We ran HSE06 on Ru substituting for Bi (site 2 of 2) in BiTaO4 (P-1) (1 in 4) and found that its lattice constant a is 5.585 Å, its lattice constant b is 7.768 Å, its lattice constant c is 7.810 Å, its mean distance from the doped site to its 7 nearest neighbours is 2.458 Å and its change in volume per atom is 1.145 %.